Computed values

Q: What does HSE06 give for Bi_P in chalcopyrite MgGeP2 (3.12% Bi)?
A: The calculated widest gap near the Fermi level is 1.889 eV and the calculated gap between filled and empty levels is 1.889 eV.
In experiments on undoped MgGeP2 (sphalerite, F-43m), the band gap is 2.0 eV.